Calculated properties

With r2SCAN, we obtain for hydrogen interstitial (H_i) in amorphous Ga-Sn oxide with Ga:Sn = 1:1 (charge +1, as a hydroxyl whose O is bonded to Ga at 1.98 Å, Sn at 2.12 Å, with the next O 1.79 Å from H) (remark: a learned potential made the glass; this method's wavenumbers just missed their lab check) an O-H stretching mode frequency (harmonic) of 3290 cm^-1, a R_O-H of 0.986 angstrom and a Bader net charge on hydrogen of 0.61 e. With r2SCAN, we obtain for diffusion of the pair of substitutional Ru and a vacancy on Al sites along the Σ5 (310)[001] symmetric tilt grain boundary in CsCl-type RhAl (remark: not checked against measurements; a path might leave an antisite behind; not relaxed in its magnetic state; a lower path may exist) a migration barrier along the easiest direction, referenced to bulk of -2.38 eV and a migration barrier in the easiest direction minus the bulk's, plus the segregation energy of -3.75 eV. With HSE06, we obtain for a Re substitutional on As in arsenic selenide (As2Se3) (C2/m) (on the 4i site with 6 Se neighbours at a mean 2.68 Å) (remark: spin-orbit coupling matters here, and is left out; less sure for a partly filled d or f shell; this method missed its lab check) a (1+/1-) charge transition level above the VBM of 0.85 eV and a (1+/1-) charge transition level below the CBM of 0.17 eV. Calculations on a hydroxyl's O at interstitial H (charge +1) in amorphous In-Ga oxide (In:Ga = 1:2) with LAK with a full core hole on r²SCAN geometries (remark: such values missed their lab check; a learned potential made the glass; some sites aren't minima in HSE06; some sites include a lasting rearrangement of the glass) yield a shift in the centre of gravity of the O K-edge absorption with respect to the same atom in the absence of the defect, mean across 32 sites of 0.99 eV, a ΔE_centroid (O K-edge XAS, same atom with defect minus without, min over 32 sites) of 0.55 eV, a ΔE_centroid (O K-edge XAS, same atom with defect minus without, max over 32 sites) of 1.42 eV, a standard deviation (1σ) of the O K-edge absorption centroid shift over 32 sites of 0.23 eV, a mean O K-edge center-of-mass shift with respect to the defect-free structure at the same site, 7 sites bonded to 2 Ga of 0.96 eV and an O K-edge XAS center-of-mass shift vs. the same atom with no defect (avg. of the 7 sites with 2 O–In and 1 O–Ga bonds) of 1.01 eV. With r2SCAN, we obtain for a near-interface C_Si defect in Al2O3/4H-SiC(0001) (1.0 Å into the 4H-SiC from interface 1, the Si face, (0001), of 4H-SiC against Al2O3, at a site bonded to 3 C + 1 O, Fermi level at the VBM of 4H-SiC, against graphite and Si) (remark: one site in one model; not checked against measurements) an E_form(q = +1) of 4.76 eV. Calculations on a surface Ti atom (bonded to 8 Si, and to N of the adsorbate; 0.1 Å above the adsorbate-free surface's top heavy atom) beside intact adsorbed MeNH2 on bare TiSi2 (001) substrate (C54 phase) (coverage 0.64 per nm²) with RPBE ΔSCF on r²SCAN+rVV10 geometries (remark: its lab check passed, but had no case like this; the thin slab distorts; the surface is metastable, as it has a lower form) yield a titanium 2p3/2 core-electron binding energy shift (ΔCEBE) from the same level in the substrate of 0.61 eV. Calculations on the reaction O-Hf(NEt2)3* + H → O-Hf(NEt2)2* + HNEt2 (ligand's removal by a hydrogen atom; following O-H* + Hf(NEt2)4 → O-Hf(NEt2)3* + HNEt2; the grafted Hf is bonded to one O and one OH of the surface) on α-cristobalite SiO2(101) with 4.9 single silanols per nm² (1.63 nm² cell) with r²SCAN+rVV10 (remark: not checked against measurements; the surface has already gained unpaired spins) yield an adsorption energy before reaction, E(adsorbed) − E(separated) of -0.56 eV. Calculations on the gas-phase adduct of RuCl2(CO)3 with SiH3N(CH3)2 preceding ligand exchange to Ru(N(CH3)2)Cl(CO)3 and SiH3Cl (singlet) with ωB97X-D3(BJ) yield a Si–Cl distance (bond formed in the reaction) of 2.98 angstrom and a Mayer bond order of the Si–Cl bond formed in the reaction of 0.14. With RPBE ΔSCF on r²SCAN+rVV10 geometries, we obtain for an I atom (bonded to Ti, and to Ru of the surface; one of 2 alike) of intact adsorbed TiI4 on clean (0001) surface of ruthenium (coverage 0.99 per nm²) (remark: not checked against measurements; partly dissociated, with a bond stretched by over 18%; at best metastable, as a reacted form is lower) a core-level I 3d5/2 binding-energy shift (relative to I bonded to Ti in gaseous titanium tetraiodide, after adding the adsorbate-free surface's work function) of -1.53 eV. Calculations on the aqueous oxidation of the Si-Si bond of SiF3-Si(SiH3)2GeH3 (a cluster model of SiGe) by H2O2 (3 further explicit waters, etchant at 1 mol/L, multistep oxidation) with LC-ωPBE-D3(BJ)/SMD//B3LYP-D4 (remark: this method missed its lab check) yield a G_rel of the reactant complex (RC) at 25 °C, with the infinitely separated reactants set to zero of 30.3 kJ mol⁻¹, a ΔG at 25 °C from the separated reactants to the first transition state (Si–O bond formation with hydrogen transfer) of 35.0 kJ mol⁻¹, a free energy ΔG of the reaction intermediate referenced to infinitely separated reactants (adduct, 25 °C) of 29.1 kJ mol⁻¹, a ΔG‡ of TS2 for Si–O formation with Si–Si cleavage, O–O cleavage and H transfer at 25 °C, measured from the separated reactants of 75.8 kJ mol⁻¹ and a free energy of the product complex with respect to the isolated reactants at 25 °C of -483.0 kJ mol⁻¹. With r²SCAN+rVV10 on r²SCAN geometries, we obtain for Mo_i in amorphous MgAl2O4 (Fermi level at mid-gap) (remark: not checked against measurements; a learned potential made the glass; a higher charge may be more stable) a minimum-energy charge state q of 3 e. With r2SCAN, we obtain for scandium mononitride (ScN) (Fm-3m) (in tension along [110], other stresses relaxed) (remark: past the first instability in r2SCAN) a volumetric strain at a tensile strain of 22.5% of 16.7 %, a volumetric strain at a tensile strain of 25% of 19.0 %, a volumetric strain at a tensile strain of 27.5% of 21.3 %, a volumetric strain at a tensile strain of 30% of 23.7 %, a volumetric strain at a tensile strain of 32.5% of 26.2 % and a volumetric strain at a tensile strain of 35% of 28.6 %. With LAK on r²SCAN geometries, we obtain for a Ga atom (neighbours O at 1.81, 1.81, 1.82 and 1.96 Å; nearest metal Ga at 3.10 Å; 3.5 Å from the defect) at an O vacancy with one H 3.0 Å away (charge 0; as H on metal; the missing O was bonded to 3 Ga; the metals nearest to the vacant site are Ga at 1.6 Å, Ga at 1.8 Å, Ga at 2.2 Å, Ga at 3.5 Å and Ga at 3.5 Å) in amorphous In-Ga oxide (In:Ga = 1:5) (remark: not checked against measurements; a learned potential made the glass; the isotropic part lacks core polarization; this form is never the stable one in HSE06) an isotropic component of the ⁶⁹Ga hyperfine coupling tensor of 51.6 MHz, a ⁶⁹Ga hyperfine tensor principal component with the smallest absolute value of 47.3 MHz, an intermediate-magnitude ⁶⁹Ga A-tensor principal component of 47.6 MHz and a ⁶⁹Ga hyperfine tensor eigenvalue of greatest magnitude of 60.1 MHz. With r2SCAN, we obtain for N on O's site next to N on O's site in MgO (Fm-3m) (in its lowest form at each charge) (remark: the supercell may bias an open shell's anisotropy; not checked against measurements) a lowest (most negative or least positive) strain derivative of the formation energy among defect orientations, (001) biaxial tension, charge state +3, Fermi level at the valence band maximum of -357 meV/%, a largest (most positive) strain derivative of the formation energy among defect orientations, (001) biaxial tension, charge state +3, Fermi level at the valence band maximum of -304 meV/%, a strain sensitivity of the defect formation energy under [110] uniaxial tensile stress, signed minimum over orientations (q = +3, Fermi level at VBM) of -206 meV/% and a max ∂E_form/∂ε for [110] uniaxial stress, tension positive, maximum taken over orientations, charge state q = +3, ε_F = VBM of -133 meV/%. With r2SCAN, we obtain for a Cu substitutional on Ga in gallium antimonide (GaSb) (in its lowest form at each charge) (remark: not checked against measurements) a relaxation volume in charge state -2 with the Fermi level at the valence band maximum of -8.5 Å^3, a relaxation volume for q = -2, E_F at the CBM of -53.7 Å^3, a change in formation energy per unit tensile biaxial strain in the (001) plane for charge state -2 with the Fermi level at the valence band maximum of 32 meV/% and a strain sensitivity of the charged-state formation energy at the VBM, q = -2, uniaxial tensile stress along [110], signed per unit tensile strain of 16 meV/%. Calculations on InAs:N (F-43m, N_N = 2.8×10²⁰ cm⁻³, 1.56% of As sites) (periodic array of neutral dopants, at the undoped r2SCAN+rVV10 lattice, site symmetry -43m) with r2SCAN (remark: not checked against measurements) yield a ⟨d_NN⟩ around N of 2.258 angstrom, a displacement of the N atom from its ideal lattice site of 0.00 angstrom and a mean undoped-host bond length at the substitution site of 2.634 angstrom.